Simulation summary

With MN12-SX, we obtain for LaAgO2 [R-3m] a calculated direct gap Eg,dir of 4.022 eV.
With sX-LDA, we obtain for BeZn2SSe2 [Imm2] a calculated direct gap Eg,dir of 3.013 eV.
With HSE06, we obtain for CuLuCaS3 [Cmcm] (constrained to the CaScCuS3 lattice) a calculated direct gap Eg,dir of 2.434 eV.
With HSE06@PBE, we obtain for Zn3MgSe4 [P3m1] (constrained to the MgZn3S4 lattice) a calculated direct gap Eg,dir of 3.244 eV.
Calculations on W2SrSe6 [C2/m] with HSEsol yield a calculated direct gap Eg,dir of 0.939 eV and a median ħω of optical transitions of 2.938 eV.
With DD-RSH-CAM, we obtain for K2Na2PoSe [P4/nmm] a calculated direct gap Eg,dir of 2.630 eV.
Calculations on C4H21NO6 [P21/m] (at 0.5 gigapascals) with HSE06+D3(BJ) yield a calculated direct gap Eg,dir of 6.335 eV.
With RS-DDH, we obtain for YHf2NbO8 [I-4m2] a calculated direct gap Eg,dir of 4.621 eV.
With GW (G0W0@r2SCAN), we obtain for LiNCO [R3m] a calculated direct gap Eg,dir of 8.261 eV.
With DD-r2SCANH, we obtain for monoclinic ferrocene (C10H10Fe) (at 1 gigapascals) a calculated direct gap Eg,dir of 6.957 eV.
Calculations on CsSnBr3 [P4/mbm] (+3% biaxial strain in the (001) plane) with HSE06 yield a calculated direct gap Eg,dir of 1.223 eV, an E_strained − E_unstrained of 8.195 meV/atom and an average in-plane normal stress (+ tensile, − compressive) of 1.040 GPa.
Calculations on ZnPbS2O8 [P-3] with r2SCAN yield a calculated direct gap Eg,dir of 5.351 eV.
With r2SCAN, we obtain for potassium monouranate (K2UO4) [I4/mmm] a calculated direct gap Eg,dir of 2.298 eV.
Calculations on CuSbS2 [Pnma] (at 3 GPa) with GW (G0W0@PBEsol) yield a calculated direct gap Eg,dir of 1.446 eV and a median ħω of optical transitions of 3.692 eV. In the lab, CuSbS2 (Pnma) at ambient pressure shows a smallest direct gap of 1.6 eV (300 K, optical absorption).
With r2SCAN0, we obtain for LiSrP [P63/mmc] a calculated direct gap Eg,dir of 3.089 eV.
Calculations on Ca2K3F7 [I4/mmm] with DD-RSH-CAM yield a calculated direct gap Eg,dir of 12.47 eV and a median ħω of optical transitions of 23.96 eV.
With r2SCAN+D3(BJ), we obtain for C7H9NO2Se [P1] (-1.2% [001] uniaxial strain) a calculated direct gap Eg,dir of 4.373 eV.
Calculations on AlAgSiS4 [I-4] with DD-RSH-CAM yield a calculated direct gap Eg,dir of 4.961 eV.
With PBEsol, we obtain for NiPt2Ti3Si3 [P3m1] (-2% [11-20] uniaxial strain) a calculated direct gap Eg,dir of 1.225 eV.
With HSEsol, we obtain for antimony selenide bromide (SbSeBr) [P3m1] a calculated direct gap Eg,dir of 1.318 eV and a median ħω of optical transitions of 4.029 eV.
With HSE06, we obtain for NaBrF6 [R-3m] a calculated direct gap Eg,dir of 4.955 eV and a directionally averaged hole effective mass (harmonic mean) of 1.746 m_0.
With HSE06+D3(BJ), we obtain for arsenic(III) selenide (As2Se3) [Pnma] a calculated direct gap Eg,dir of 1.364 eV. Experimentally, As2Se3 (phase not stated) has a smallest direct gap of 2.2 eV (single crystal, optical absorption and photoconduction).
With M06-SX, we obtain for Hg3BeS4 [P-43m] (biaxially strained by +1.2% in the (001) plane) a calculated direct gap Eg,dir of 1.640 eV.
Calculations on Ge2S3H2 [R-3] ((0001)-plane biaxial strain: +1.5%, cell clamped out of plane) with MN12-SX yield a calculated direct gap Eg,dir of 3.368 eV.